DFT results

* wurtzite GaN (P6<sub>3</sub>mc), calcium–hydrogen defect pair (Ca<sub>Ga</sub>–H<sub>i</sub>), charge +1, spin 1/2, about C1 symmetry, nucleus: Ga with 4 N at 1.93 to 1.96 Å, 1.96 Å from the atom with the most spin: DD-PBE0 on HSE06 geometries (remark: the isotropic part lacks core polarization) A<sub>iso</sub>(⁶⁹Ga) -96.9 MHz, ⁶⁹Ga anisotropic hyperfine parameter b (A∥ = a + 2b) 2.29 MHz